DFT results

According to HSE06-D3(BJ)//r²SCAN+rVV10, the reaction Ti* + 4 F* + 2 SiI4(g) → Ti vacancy + TiF2I2(g) + 2 SiFI3(g) at a top Ti atom (originally bonded to 4 O and 2 F) on (101) facet of anatase TiO2, fluorinated with 10.3 F per nm² (surface area of 1.16 nm² per cell) (remark: r2SCAN+rVV10 missed its lab check on which materials etch) has an overall reaction energy per atom removed of 3.36 eV.
At the rev-vdW-DF2//r²SCAN+rVV10 level, the reaction Co* + 2 HCl(g) + NH3(g) → Co vacancy holding 2 H + CoCl2(NH3)(g) at a top Co atom (originally bonded to 5 O) on adsorbate-free CoO(100) (surface area of 1.42 nm² per cell) (remark: not checked against measurements; a structure isn't fully relaxed; its electronic state is in doubt) shows an overall reaction energy per atom removed of -1.68 eV.
According to RPBE//r²SCAN+rVV10, the reaction Cd* + 2 F* + SiBr4(g) → Cd vacancy + CdFBr(g) + SiFBr3(g) at a top Cd atom (originally bonded to 7 F) on CdF2 (111) surface (surface area of 1.50 nm² per cell) (remark: r2SCAN+rVV10 missed its lab check on which materials etch) has an overall reaction energy per atom removed of 0.94 eV.
According to RPBE//r²SCAN+rVV10, the reaction Ni* + 2 Cl* + CH3OH(g) → NiCl(OCH3)(g) + HCl(g) at the added Ni atom (originally bonded to 4 Cl) on NiCl2(10-14) plus one NiCl2 unit (surface area of 1.44 nm² per cell) (remark: r2SCAN+rVV10 missed its lab check on which materials etch; its electronic state is in doubt) has an overall reaction energy per atom removed of 0.74 eV.
According to ωB97M-V//r²SCAN+rVV10, the reaction Sc* + 3 F* + 3 HNMe2(g) → Sc vacancy + Sc(NMe2)3(g) + 3 HF(g) at a top Sc atom (originally bonded to 5 F) on (100) ScF3 at the fivefold site (surface area of 1.62 nm² per cell) (remark: r2SCAN+rVV10 missed its lab check on which materials etch; includes a rearrangement of the surface; the vacancy's form may be peculiar to r2SCAN+rVV10) has an overall reaction energy per atom removed of 9.58 eV.
According to rev-vdW-DF2//r²SCAN+rVV10, the reaction In* + 3 F* + NMe3(g) → In vacancy + InF3(NMe3)(g) at a top In atom (originally bonded to 3 O and 3 F) on fluorinated (111) surface of cubic bixbyite In2O3, 3.4 F atoms/nm² (surface area of 1.78 nm² per cell) (remark: not checked against measurements) has an overall reaction energy per atom removed of 3.93 eV.
At the rev-vdW-DF2//r²SCAN+rVV10 level, the reaction La* + 3 F* + 2 Hdmae(g) → La vacancy + LaF(dmae)2(g) + 2 HF(g) (dmae = 2-dimethylaminoethoxide) at a top La atom (originally bonded to 9 F) on LaF3(0001) (1.33 nm² cell) (remark: r2SCAN+rVV10 missed its lab check on which materials etch) shows an overall reaction energy per atom removed of 5.62 eV.
According to rev-vdW-DF2//r²SCAN+rVV10, the reaction Co* + 2 Cl* + 2 H2O(g) → Co vacancy + Co(OH)2(g) + 2 HCl(g) at a top Co atom (originally bonded to 5 Cl) on CoCl2 (10-14) surface (surface area of 1.49 nm² per cell) (remark: r2SCAN+rVV10 missed its lab check on which materials etch) has an overall reaction energy per atom removed of 3.63 eV.
According to RPBE//r²SCAN+rVV10, the reaction Sr* + 2 F* + HCOOH(g) → Sr vacancy + SrF(HCOO)(g) + HF(g) at a top Sr atom (originally bonded to 7 F) on SrF2 (111) surface (surface area of 1.29 nm² per cell) (remark: r2SCAN+rVV10 missed its lab check on which materials etch) has an overall reaction energy per atom removed of 4.77 eV.
At the r²SCAN+rVV10 level, the etch reaction LaCl3(s) + Htfac(g) → LaCl2(tfac)(g) + HCl(g) (tfac = trifluoroacetylacetonate) of bulk LaCl3 (P63/m) shows an overall reaction energy per atom removed of 2.95 eV.
According to RPBE//r²SCAN+rVV10, the etch reaction GaF3(s) + 3 Hacnac(g) → Ga(acnac)3(g) + 3 HF(g) (acnac = 4-iminopent-2-en-2-olate) of solid GaF3 (R-3c) (remark: only r2SCAN+rVV10 has a lab check's verdict) has an overall reaction energy per atom removed of 1.46 eV.
According to HSE06-D3(BJ)//r²SCAN+rVV10, the reaction Mg* + 2 F* + 2 CH3CN(g) → Mg vacancy + MgF2(CH3CN)2(g) at a top Mg atom (originally bonded to 5 F) on MgF2 (110) surface (surface area of 1.58 nm² per cell) (remark: not checked against measurements) has an overall reaction energy per atom removed of 4.19 eV.